crystal, case, theory, density of states within about 0.4 eV of the Fermi energy [states/eV per atom]
CsCl-type RhIn, "Hf dopant on a Rh site (HfRh), 1 in 16", PBEsol, 0.536